Compound, System, Functional, Remark, Isotropic hyperfine parameter for ⁶⁹Ga [MHz], Smallest-magnitude ⁶⁹Ga A-tensor principal value [MHz], Principal ⁶⁹Ga hyperfine coupling constant of intermediate magnitude [MHz], ⁶⁹Ga hyperfine principal value (largest in magnitude) [MHz]
low-density amorphous InGaZnO4 (5.53 g/cm³), "Ga atom (neighbours O at 1.80, 1.82 and 1.85 Å; nearest metal In at 2.99 Å; 2.03 Å from the defect) at an O vacancy (charge +1; the missing O was bonded to 3 In and 1 Ga; nearest metals In at 1.7 Å, Ga at 2.0 Å, In at 2.5 Å, In at 2.5 Å and Zn at 3.3 Å)", r²SCAN, not checked against measurements; a learned potential made the glass; this method's Ga and In couplings were 30 to 70% too small in two measured radicals; the isotropic part lacks core polarization; this form is never the stable one in HSE06, 670, 625, 629, 757
amorphous 5:1:6 indium-gallium-zinc oxide, "Ga atom (neighbours O at 1.81, 1.83 and 1.87 Å; nearest metal In at 3.02 Å; 1.81 Å from the defect) with the most spin in its sphere at an O vacancy (charge +1; the missing O was bonded to 2 In, 1 Ga and 1 Zn; nearest metals Ga at 1.8 Å, In at 2.0 Å, Zn at 2.4 Å, In at 2.7 Å and In at 3.6 Å)", r²SCAN, not checked against measurements; a learned potential made the glass; this method's Ga and In couplings were 30 to 70% too small in two measured radicals; the isotropic part lacks core polarization; this form is never the stable one in HSE06, 1131, 1066, 1069, 1257
Ga-Zn-O in the amorphous phase (Ga:Zn at. ratio 1:2), "Ga atom (neighbours O at 1.82, 1.84, 1.88 and 1.88 Å; nearest metal Ga at 2.83 Å; 4.14 Å from the defect) at an O vacancy (charge +1; the missing O was bonded to 1 Ga and 2 Zn; nearest metals Ga at 1.8 Å, Zn at 2.1 Å, Zn at 2.3 Å, Zn at 3.2 Å and Ga at 3.4 Å)", r²SCAN, not checked against measurements; a learned potential made the glass; it may ionize in a larger cell; this method's Ga and In couplings were 30 to 70% too small in two measured radicals; the isotropic part lacks core polarization; this form is never the stable one in HSE06, 101, 99.0, 100, 106
amorphous 3:1:1 indium-gallium-zinc oxide, "Ga atom (neighbours O at 1.83, 1.88, 2.03 and 2.14 Å; nearest metal In at 3.02 Å; 1.83 Å from the defect) at an O vacancy (charge +1; the missing O was bonded to 2 In and 1 Ga; nearest metals Ga at 1.8 Å, In at 2.0 Å, In at 2.9 Å, In at 3.3 Å and Zn at 3.3 Å)", r²SCAN, not checked against measurements; a learned potential made the glass; this method's Ga and In couplings were 30 to 70% too small in two measured radicals; the isotropic part lacks core polarization; this form is never the stable one in HSE06, 1014, 977, 979, 1087
amorphous In-Ga-Zn oxide (In:Ga:Zn = 1:2:1), "Ga atom (neighbours O at 1.81, 1.85, 1.90 and 1.92 Å; nearest metal Ga at 2.73 Å; 4.51 Å from the defect) at an O vacancy (charge +1; the missing O was bonded to 1 In and 2 Ga; nearest metals In at 1.7 Å, Ga at 2.0 Å, Ga at 2.0 Å, Ga at 3.6 Å and Ga at 3.8 Å)", LAK on r²SCAN geometries, not checked against measurements; a learned potential made the glass; the isotropic part lacks core polarization; this form is never the stable one in HSE06, 41.3, 39.5, 39.6, 45.0
amorphous In-Ga oxide (In:Ga = 1:2), "Ga atom (neighbours O at 1.88, 1.94, 2.11 and 2.12 Å; nearest metal Ga at 2.87 Å; 1.88 Å from the defect) with the most spin in its sphere at an O vacancy (charge +1; the missing O was bonded to 2 In and 1 Ga; nearest metals Ga at 1.9 Å, In at 2.7 Å, Ga at 3.0 Å, Ga at 3.2 Å and In at 3.2 Å)", r²SCAN, not checked against measurements; a learned potential made the glass; it may ionize in a larger cell; this method's Ga and In couplings were 30 to 70% too small in two measured radicals; the isotropic part lacks core polarization; this form is never the stable one in HSE06, 3832, 3762, 3767, 3968
Ga-Zn-O in the amorphous phase (Ga:Zn at. ratio 5:1), "Ga atom (neighbours O at 1.85, 1.87 and 1.87 Å; H at 1.61 Å; nearest metal Ga at 2.79 Å; 1.61 Å from the defect) at an O vacancy holding one H (charge 0; as H on metal; the missing O was bonded to 2 Ga and 1 Zn; nearest metals Ga at 1.6 Å, Ga at 1.8 Å, Zn at 2.2 Å, Ga at 2.9 Å and Ga at 3.1 Å)", LAK on r²SCAN geometries, not checked against measurements; a learned potential made the glass; it may ionize in a larger cell; the isotropic part lacks core polarization; this form is never the stable one in HSE06, -225, -197, -237, -242
amorphous-phase Ga2O3, "Ga atom (neighbours O at 1.87, 1.90, 1.91 and 1.94 Å; nearest metal Ga at 2.69 Å; 1.67 Å from the defect) at an O vacancy (charge +1; the missing O was bonded to 2 Ga; nearest metals Ga at 1.7 Å, Ga at 1.9 Å, Ga at 3.0 Å, Ga at 3.5 Å and Ga at 3.6 Å)", r²SCAN, not checked against measurements; a learned potential made the glass; this method's Ga and In couplings were 30 to 70% too small in two measured radicals; the isotropic part lacks core polarization; this form is never the stable one in HSE06, 138, 121, 124, 168
amorphous 2:1:2 indium-gallium-zinc oxide, "Ga atom (neighbours O at 1.85, 1.86, 1.89 and 1.89 Å; nearest metal In at 3.02 Å; 2.02 Å from the defect) at an O vacancy (charge +1; the missing O was bonded to 1 In and 2 Ga; nearest metals Ga at 1.6 Å, Ga at 2.0 Å, In at 2.5 Å, Zn at 3.4 Å and Zn at 3.5 Å)", r²SCAN, not checked against measurements; a learned potential made the glass; the structure isn't a minimum in HSE06; it may ionize in a larger cell; this method's Ga and In couplings were 30 to 70% too small in two measured radicals; the isotropic part lacks core polarization; this form is never the stable one in HSE06, -12.0, -3.8, -15.9, -16.4
amorphous 1:4:1 indium-gallium-zinc oxide, "Ga atom (neighbours O at 1.86, 1.95, 2.00, 2.05, 2.08 and 2.10 Å; nearest metal Zn at 2.82 Å; 4.76 Å from the defect) at an O vacancy (charge +1; the missing O was bonded to 1 In and 2 Ga; nearest metals Ga at 1.8 Å, Ga at 2.0 Å, In at 3.1 Å, Ga at 3.2 Å and Zn at 3.3 Å)", HSE06 on r²SCAN geometries, not checked against measurements; a learned potential made the glass; this method's Ga and In couplings were 30 to 70% too small in two measured radicals; the isotropic part lacks core polarization; this form is never the stable one in HSE06, 79.2, 76.9, 77.0, 83.7
amorphous Ga-Zn oxide (Ga:Zn = 2:1), "Ga atom (neighbours O at 1.89, 1.92, 1.94 and 2.03 Å; nearest metal Ga at 2.96 Å; 1.88 Å from the defect) with the most spin in its sphere at an O vacancy (charge +1; the missing O was bonded to 3 Ga; nearest metals Ga at 1.6 Å, Ga at 1.8 Å, Ga at 1.9 Å, Ga at 3.3 Å and Zn at 3.5 Å)", r²SCAN, not checked against measurements; a learned potential made the glass; it may ionize in a larger cell; this method's Ga and In couplings were 30 to 70% too small in two measured radicals; the isotropic part lacks core polarization; this form is never the stable one in HSE06, 1369, 1326, 1330, 1452
Ga-Zn-O in the amorphous phase (Ga:Zn at. ratio 1:1), "Ga atom (neighbours O at 1.83, 1.86, 1.86 and 1.87 Å; nearest metal Zn at 2.90 Å; 2.58 Å from the defect) at interstitial H (charge 0; as H on metal; nearest metals Zn at 1.7 Å, Zn at 2.4 Å, Ga at 2.6 Å, Zn at 2.9 Å and Ga at 3.0 Å)", LAK on r²SCAN geometries, a learned potential made the glass; the isotropic part lacks core polarization; this form is never the stable one in HSE06, -21.6, -21.1, -21.6, -22.1